DFT results

According to a collision-limit estimate on r2SCAN-D4//PBE0-D3(BJ), the gas-phase reaction InCl2I → InClI + Cl (remark: not checked against measurements) has an upper limit of log10 k∞ (k∞ in s⁻¹) at 200 °C of -21.3, an upper limit of log10 k∞ (k∞ in s⁻¹) at 300 °C of -14.6 and an upper limit of log10 k∞ (k∞ in s⁻¹) at 400 °C of -9.9.
According to DD-r2SCAN, Si on the C site (SiC) in 4H-carborundum (minimum-energy configuration at every charge state) (remark: not checked against measurements) has a relaxation volume ΔV_rel of the 0 charge state of 15.7 Å³, a dE_f/dε for biaxial strain in the (001) plane, tension positive, q = 0 of -414 meV/% and a slope of defect formation energy vs. axial tensile strain, uniaxial stress in the [100] direction, q = 0 of -165 meV/%.
According to optB88-vdW//rev-vdW-DF2, the reaction MoO(OH)Br2* + H* → MoOBr2* + H2O* on Si-terminated tetragonal MoSi2(112) (remark: this method puts whole depositions too far uphill; the surface itself rearranges) has a ΔE of reaction with adsorbates at infinite separation of 0.86 eV.
According to PBE0-D3(BJ), the gas-phase reaction PdCp2 → PdCp + Cp (remark: not checked against measurements; a ground state's spin is unsure; a structure keeps a stray imaginary mode) has a bond dissociation enthalpy at 298 K of 248.5 kJ/mol and a reaction entropy at 298 K and 1 bar of 192 J/(mol K).
According to r2SCAN+rVV10, initially bare anatase TiO2(101), after adsorbing 2.6 HBr per nm² (1.16 nm² cell) has a highest occupied state of the slab's upper half relative to the vacuum level of -7.33 eV and a vacuum-referenced CBM projected on the upper half of the slab of -5.62 eV.
According to HSE06 on r2SCAN geometries, an O atom (bonded to 4 In at 2.06 to 2.24 Å) in amorphous InGaZnO_x (In/Ga/Zn molar ratio 4/1/1) (no defects, quench #1) (remark: such values missed their lab check; a learned potential made the glass) has a ¹⁷O quadrupolar coupling constant C_Q of 2.15 MHz.
According to r2SCAN ΔSCF on HSE06 geometries, an O atom (bonded to 1 H at 0.98 Å, 1 Si at 1.68 Å and 1 Ga at 1.92 Å; bonded to the added H; 2.9 Å into the amorphous SiO2 from the interface at the N face (000-1) of GaN) at interstitial H (charge +1; 3.6 Å into the amorphous SiO2 from the interface at the N face (000-1) of GaN) in a stack of SiO2/GaN stack with interfaces on the polar GaN faces (remark: atoms' shifts narrowly missed their lab check; one small model of the interface) has a ΔEB(O 1s) relative to the same atom in the defect-free system of 3.50 eV.
At the r2SCAN with semicore states level, an O atom (bonded to 3 In and 1 Zn at 2.02 to 2.19 Å) in underdense amorphous InGaZnO4 of density 5.53 g/cm³ (no defects, quench #2) (remark: such values missed their lab check; a learned potential made the glass) shows a ¹⁷O quadrupolar coupling constant C_Q of -2.25 MHz.
According to PBEsol, wurtzite BeO alloyed with Zn at 4.17% of the cation sites (zero external stress, random alloy modelled by one Be46Zn2O48 SQS) (remark: not checked against measurements) has a k_t² of 0.5 %.
At the harmonic transition-state theory on r2SCAN+rVV10//rev-vdW-DF2 level, the dissociation of adsorbed HCHO into adsorbed CH2 and O on Ru(10-15) (remark: the same calculation in rev-vdW-DF2 missed its lab check on barriers) shows a log10 k_fwd (s⁻¹) at 200 °C of 4.9, a log10 k_fwd (s⁻¹) at 300 °C of 6.3, a log10 k_fwd (s⁻¹) at 400 °C of 7.2, a log10(k_rev/s⁻¹) at 300 °C, per site at unit coverages of -3.6 and a log₁₀ of the surface reaction probability per collision from the gas phase at 300 °C of 0.0.
At the ωB97M-V//ωB97X-D3(BJ) level, the Si(CH3)3 + H2O abstraction channel of the gas-phase SiH(CH3)3 + OH reaction shows a H(products) − H(reactants) at 298 K of -89.9 kJ/mol, a reaction Gibbs energy ΔrG at 100 °C and 1 bar of -93.9 kJ/mol, a reaction Gibbs energy ΔrG at 200 °C and 1 bar of -94.8 kJ/mol, a reaction Gibbs energy ΔrG at 300 °C and 1 bar of -95.7 kJ/mol and a reaction Gibbs energy ΔrG at 400 °C and 1 bar of -96.4 kJ/mol.
At the r2SCAN ΔSCF on r2SCAN+rVV10 geometries level, a C atom (bonded to 3 H and C; one of 2 alike) of intact adsorbed iPrOH on bare W(110) slab (coverage 0.88 × 10¹⁴ cm⁻²) (remark: not checked against measurements) shows an initial-state part of the C 1s shift (relative to C bonded to 3 H and C in gaseous iPrOH, after adding the adsorbate-free surface's work function) of 1.42 eV.
According to HSE06-D3(BJ)//r2SCAN+rVV10 with a ωB97M-V cluster correction, the etch step (*GeH)(*Si)2SiH + HF(g) → (*Si)2SiHF + *GeH2 (HF breaking the Si-Ge dimer bond) on Si0.5Ge0.5(100)-(2×1):H (one H per dimer atom) (target Si bound before the step to H at 1.49 Å, Ge at 2.46 Å and two Si neighbours at 2.35 and 2.36 Å, 2.46 Å bond severed, in-plane cell area 1.22 nm²) (remark: not checked against measurements; one random arrangement of the alloy) has an energy of adsorption before reaction (negative = favourable) of -0.14 eV and an E(product) − E(separated reactants) of -1.20 eV.
At the optB88-vdW//rev-vdW-DF2 level, an adsorbate layer of CHC on Al3Ti(110) with Al termination (supercell area of 1.4 nm²) (remark: not checked against measurements; the surface itself rearranges) shows an average formation energy per adsorbate with respect to CH4 and H2 gases, 4.3 adsorbates/nm² of 2.77 eV, an average formation energy per adsorbate with respect to CH4 and H2 gases, 5.0 adsorbates/nm² of 2.78 eV, an average formation energy per adsorbate with respect to CH4 and H2 gases, 5.7 adsorbates/nm² of 2.85 eV and an average formation energy per adsorbate with respect to CH4 and H2 gases, 7.1 adsorbates/nm² of 2.96 eV.
According to detailed balance with unit sticking on optB88-vdW//rev-vdW-DF2, Al(N(CH3)2)(C2H5)2 adsorbed on Al-terminated Al3Ta(110) (remark: the same calculation in rev-vdW-DF2 missed its lab check on binding energies; some starts fell apart, so it may be short-lived) has a log10 of the desorption rate constant in s⁻¹ at 200 °C of -1.8, a log10 of the desorption rate constant in s⁻¹ at 300 °C of 2.0 and a log10 of the desorption rate constant in s⁻¹ at 400 °C of 4.6.
At the ωB97M-V/SMD//B3LYP-D4 level, the transition state in the aqueous oxidation of the Ge-Ge bond of Ge(GeH3)3-GeH3 (a cluster model of germanium) by peracetic acid (3 further explicit waters, etchant at 1 mol/L, one-step oxidation; at this point: 2 Ge-O bonds form, Ge-Ge breaks and O-O breaks) (remark: probably too high, as this functional overestimates saddles with a long O-O bond) shows a Wiberg bond index (WBI) for the Ge-Ge bond to the departing group of 0.73, an intrinsic atomic orbital partial charge on the central germanium atom of -0.05 e, a q_IAO(leaving Ge) of 0.39 e and a bond order (Wiberg) of the nascent Ge–O bond of 0.18.